DFT results

compound; space group; case; theory; remark; result
Ga6Te5Se; -; 2D sheet; DFT (PBE); doubtful; ionization energy 5.32 eV
Li2AgCd; F-43m; -; DFT (PBEsol); -; "elastic constant C44 32.18 GPa; Poisson's ratio (Hill average) 0.379"
HfNi2Sb; P63/mmc; (10-10) surface, 10.8 Å film; r2SCAN meta-GGA; -; density of states within about 0.2 eV of the Fermi level 0.645 states/eV per atom
MnReS4; P-1; -; DFT-LDA; -; volume 16.3 Å³/atom